Simulation summary

cleavage of oxygen from surface-bound MoO₂I, with MoOI and O both staying adsorbed, on tetragonal MoSi₂(112) terminated by silicon by RPBE//rev-vdW-DF2 (remark: this method puts whole depositions too far uphill; the surface itself rearranges) => reaction energy (each species adsorbed separately) 0.01 eV
m-HfO₂(1̄11) surface with mixed hydroxylation, 2.3 bridging and 2.3 terminal OH per nm², reaction O-H* + O-HfBr3* → (O)2HfBr2* + HBr (later ligand exchange; following O-H* + HfBr4 → O-HfBr3* + HBr; the grafted Hf is bonded to two O and one OH of the surface), surface cell area 1.31 nm² by ωB97M-V//r²SCAN+rVV10 (remark: not checked against measurements) => reaction energy (to the separated products, at the best site found) 2.03 eV
reaction Ta(Cp)* → Ta* + (Cp)* on N-terminated ε-TaN(10-11) by rev-vdW-DF2 (remark: this method puts whole depositions too far uphill) => reaction energy (each species adsorbed separately) 1.32 eV
the reaction CHC* + O* → C2* + OH* on Ni(111) by rev-vdW-DF2 (remark: not checked against measurements) => reaction energy (each species adsorbed separately) 0.73 eV
Si₀.₅Ge₀.₅(100) (2×1) reconstruction with one F on each atom of the dimers, etch step (*Ge)2(*SiF)GeF + F2(g) → (*Ge)2GeF2 + *SiF2 (F2 breaking the Ge-Si dimer bond), surface unit cell of 1.22 nm² by r²SCAN+rVV10 (remark: not checked against measurements; one random arrangement of the alloy) => reaction energy (from the separated reactants to the product) -7.78 eV
elementary step CH₂CHC(C)O* + * → CHCHC(C)O* + H* on Ru(101̄5) by RPBE//rev-vdW-DF2 (remark: not checked against measurements) => reaction energy (each species adsorbed separately) 0.34 eV
the reaction SiI3CH3* → CH3* + SiI3* on Si-terminated C49-TiSi2(021) (axes a < c < b) by optB88-vdW//rev-vdW-DF2 (remark: not checked against measurements; the surface itself rearranges; an adsorbate has partly split) => reaction energy (each species adsorbed separately) -1.00 eV
dissociation of adsorbed CH₃NCH₂ into CH₃NCH* and H* on Al-terminated θ-CuAl₂(001) by r²SCAN+rVV10//rev-vdW-DF2 (remark: not checked against measurements) => reaction energy (each species adsorbed separately) 0.93 eV